Computed values

formula, case, method, remark, desorption energy of the etch product [eV]
β-ZrF4(100) with one added ZrF4 unit, "reaction Zr(OH)* + 3 F* → ZrF3(OH)(g) at the added Zr atom (originally bonded to 6 F), 1.54 nm² cell", RPBE//r²SCAN+rVV10, not checked against measurements, -0.53